We ran HSE06 on r2SCAN geometries on an In atom (bonded to 5 O; 2.81 Å from the defect) at interstitial H (charge +1; as a hydroxyl; nearest metals Zn at 2.4 Å, In at 2.4 Å, In at 2.7 Å, In at 2.8 Å and In at 3.0 Å) in amorphous phase of In-Ga-Zn-O with 4:2:3 cation stoichiometry (remark: such values missed their lab check, which had only other elements; a learned potential made the glass) and found that its quadrupole coupling C_Q of ¹¹⁵In is -265 MHz.
We ran DFT (r2SCAN) on an In atom (bonded to 6 O at 2.11 to 2.28 Å) in amorphous In-Ga oxide (In:Ga = 1:1) (defect-free, quenched sample 3) (remark: such values missed their lab check, which had only other elements; a learned potential made the glass) and found that its quadrupole coupling C_Q of ¹¹⁵In is 75 MHz and its field-gradient asymmetry η is 0.89.
We ran DFT (r2SCAN) on an In atom (bonded to 5 O at 2.07 to 2.29 Å) in amorphous phase of In-Ga-Zn-O with 2:2:1 cation stoichiometry (quenched sample no. 2, free of defects) (remark: such values missed their lab check, which had only other elements; a learned potential made the glass) and found that its quadrupole coupling C_Q of ¹¹⁵In is -218 MHz and its field-gradient asymmetry η is 0.30.
When an In atom (bonded to 6 O; 3.12 Å from the defect) at interstitial H (charge -1; as H on metal; nearest metals Zn at 1.7 Å, Zn at 1.8 Å, In at 2.8 Å, Zn at 2.9 Å and Zn at 3.1 Å) in amorphous InZnO_x (In/Zn = 1/1) is calculated with DFT (r2SCAN) (remark: such values missed their lab check, which had only other elements; a learned potential made the glass; usually not the lowest form at this charge), the quadrupole coupling C_Q of ¹¹⁵In is 226 MHz and the field-gradient asymmetry η is 0.76.
We ran HSE06 on r2SCAN geometries on an In atom (with a share of the trapped electrons; neighbours O at 2.12, 2.15 and 2.19 Å; nearest metal Zn at 2.63 Å; 3.6 Å from the defect) at interstitial H (charge -1; as a hydroxyl; nearest metals Ga at 2.2 Å, Zn at 2.4 Å, Ga at 2.4 Å, In at 2.9 Å and Ga at 3.0 Å) in amorphous InGaZnO₄ (a-InGaZnO₄) (remark: such values missed their lab check, which had only other elements; a learned potential made the glass; metals trap two of the electrons, and in HSE06 such forms are almost never as stable as charge +1; includes a lasting rearrangement of the glass) and found that its quadrupole coupling C_Q of ¹¹⁵In is -259 MHz and its field-gradient asymmetry η is 0.27.
When an In atom (with a share of the trapped electrons; neighbours O at 2.07, 2.13, 2.17 and 2.34 Å; nearest metal Ga at 2.88 Å; 1.51 Å from the defect) at an O vacancy (charge 0; the missing O was bonded to 2 In and 1 Ga; nearest metals In at 1.5 Å, In at 1.8 Å, Ga at 1.9 Å, Ga at 3.5 Å and In at 3.6 Å) in amorphous InGaO_x (In/Ga = 2/1) is calculated with HSE06 on r2SCAN geometries (remark: such values missed their lab check, which had only other elements; a learned potential made the glass; the sign means little, as η is near 1), the quadrupole coupling C_Q of ¹¹⁵In is -208 MHz and the field-gradient asymmetry η is 0.89.
We ran DFT (r2SCAN) on an In atom (bonded to 6 O at 2.12 to 2.24 Å) in amorphous phase of In-Ga-Zn-O with 2:1:1 cation stoichiometry (quenched sample no. 1, free of defects) (remark: such values missed their lab check, which had only other elements; a learned potential made the glass) and found that its quadrupole coupling C_Q of ¹¹⁵In is 122 MHz and its field-gradient asymmetry η is 0.12.
We ran HSE06 on r2SCAN geometries on an In atom (bonded to 6 O; 3.60 Å from the defect) at an O vacancy holding one H (charge +1; as H on metal; the missing O was bonded to 3 In and 1 Zn; nearest metals In at 2.0 Å, Zn at 2.5 Å, In at 2.6 Å, In at 2.8 Å and In at 3.0 Å) in amorphous InZnO_x (In/Zn = 5/1) (remark: such values missed their lab check, which had only other elements; a learned potential made the glass; the sign means little, as η is near 1) and found that its quadrupole coupling C_Q of ¹¹⁵In is -215 MHz.
When an In atom (bonded to 5 O at 2.05 to 2.22 Å) in amorphous In₂O₃ (a-In₂O₃) (quenched sample no. 2, free of defects) is calculated with LAK on r2SCAN geometries (remark: such values missed their lab check, which had only other elements; a learned potential made the glass), the quadrupole coupling C_Q of ¹¹⁵In is 339 MHz.
We ran DFT (r2SCAN) on an In atom (bonded to 5 O at 2.08 to 2.31 Å) in amorphous InZnO_x (In/Zn = 1/3) (quenched sample no. 3, free of defects) (remark: such values missed their lab check, which had only other elements; a learned potential made the glass) and found that its quadrupole coupling C_Q of ¹¹⁵In is 259 MHz and its field-gradient asymmetry η is 0.75.
We ran DFT (r2SCAN) on an In atom (neighbours O at 2.06, 2.16 and 2.20 Å; H at 1.70 Å; nearest metal Zn at 3.02 Å; 1.7 Å from the defect) at an O vacancy holding two H (charge 0; as two H on metals; the missing O was bonded to 3 In and 1 Ga; nearest metals Ga at 1.8 Å, In at 2.3 Å, In at 2.7 Å, In at 2.7 Å and In at 3.4 Å) in amorphous phase of In-Ga-Zn-O with 3:1:1 cation stoichiometry (remark: such values missed their lab check, which had only other elements; a learned potential made the glass) and found that its quadrupole coupling C_Q of ¹¹⁵In is -366 MHz and its field-gradient asymmetry η is 0.27.
When an In atom (bonded to 4 O; to 5 O without the defect; 3.86 Å from the defect) at an O vacancy holding one H (charge -1; as H on metal; the missing O was bonded to 3 In and 1 Zn; nearest metals In at 1.9 Å, Zn at 2.3 Å, In at 2.3 Å, In at 2.5 Å and In at 3.7 Å) in amorphous phase of In-Ga-Zn-O with 5:1:3 cation stoichiometry is calculated with LAK on r2SCAN geometries (remark: such values missed their lab check, which had only other elements; a learned potential made the glass; it may ionize in a larger cell; metals trap two of the electrons, and in HSE06 such forms are almost never as stable as charge +1), the quadrupole coupling C_Q of ¹¹⁵In is 281 MHz.
When an In atom (bonded to 5 O; 3.91 Å from the defect) at interstitial H (charge -1; as H on metal; nearest metals Zn at 1.7 Å, Zn at 1.7 Å, In at 2.7 Å, In at 3.2 Å and Zn at 3.4 Å) in amorphous phase of In-Ga-Zn-O with 2:1:2 cation stoichiometry is calculated with DFT (r2SCAN) (remark: such values missed their lab check, which had only other elements; a learned potential made the glass; usually not the lowest form at this charge), the quadrupole coupling C_Q of ¹¹⁵In is 295 MHz and the field-gradient asymmetry η is 0.47.
When an In atom (bonded to 5 O; 3.82 Å from the defect) at an O vacancy (charge +2; the missing O was bonded to 3 In; nearest metals In at 1.9 Å, In at 2.2 Å, In at 2.6 Å, In at 3.5 Å and In at 3.7 Å) in amorphous In-Ga-Zn oxide (In:Ga:Zn = 10:1:1) is calculated with DFT (r2SCAN) (remark: such values missed their lab check, which had only other elements; a learned potential made the glass; the structure isn't a minimum in HSE06; includes a lasting rearrangement of the glass), the quadrupole coupling C_Q of ¹¹⁵In is -218 MHz and the field-gradient asymmetry η is 0.72.
When an In atom (neighbours O at 2.11, 2.14, 2.14, 2.16 and 2.35 Å; nearest metal Ga at 2.97 Å; 2.27 Å from the defect) at an O vacancy (charge +2; the missing O was bonded to 1 In, 1 Ga and 1 Zn; nearest metals Zn at 1.7 Å, Ga at 2.0 Å, In at 2.3 Å, Ga at 2.6 Å and Ga at 2.8 Å) in amorphous phase of In-Ga-Zn-O with 1:3:2 cation stoichiometry is calculated with HSE06 on r2SCAN geometries (remark: such values missed their lab check, which had only other elements; a learned potential made the glass), the quadrupole coupling C_Q of ¹¹⁵In is 151 MHz and the field-gradient asymmetry η is 0.80.
When an In atom (bonded to 6 O; 3.76 Å from the defect) at an O vacancy (charge 0; the missing O was bonded to 3 In; nearest metals In at 1.7 Å, In at 2.0 Å, In at 2.1 Å, In at 3.7 Å and In at 3.7 Å) in amorphous InGaO_x (In/Ga = 3/1) is calculated with DFT (r2SCAN) (remark: such values missed their lab check, which had only other elements; a learned potential made the glass; the structure isn't a minimum in HSE06; it may ionize in a larger cell), the quadrupole coupling C_Q of ¹¹⁵In is 177 MHz and the field-gradient asymmetry η is 0.58.